First-principles data

## wurtzite BP(10-10), 8.3 Å thick
TPSS results
remark: doubtful: it includes the strain energy of another functional's geometry
specific surface energy: 1.4 J/m²

## 3R-NbS2 in No. 160, 2D form, number of layers: 1
rVV10 results
workfunction: 6.2 eV

## PdPtGeSi in No. 11, Bi substituting for Ge (Bi_Ge), 1/8 substitution
GGA-PBE results
a-axis lattice constant: 5.790 Å
cell length b: 3.634 Å
lattice constant c: 6.262 Å
average nearest-neighbor distance at the 8-coordinate dopant site: 2.872 Å
volumetric strain based on volume per atom: 2.789 %

## MgS, (001) surface slab, roughly 10 Å in thickness, outermost Mg sites occupied by Zn
HSE06@PBE results
ionization potential (IP): 6.3 eV

## MoHfN2(1 0 0) in No. 58, 5.0 Å thick
PET-OMAD-S (machine-learned potential) results
specific surface energy: 2.0 J/m²

## TiHf2CN2 in No. 156, P substituting for C (P_C), 1/4 substitution
r²SCAN results
a-axis lattice constant: 3.224 Å
lattice constant c: 7.759 Å
average nearest-neighbor distance at the 6-coordinate dopant site: 2.398 Å
volumetric strain based on volume per atom: 3.959 %

## BiSbSTe2 in No. 160, 2D form, number of layers: 3
PBE+D3 results
remark: doubtful
ionization potential (IP): 4.6 eV

## MoP(11-20) in No. 187, 8.0 Å thick
GGA-PBEsol results
mean nearest-neighbor separation: 2.401 Å
slab thickness between the outermost nuclei: 6.657 Å
minimum distance between any two atoms: 2.370 Å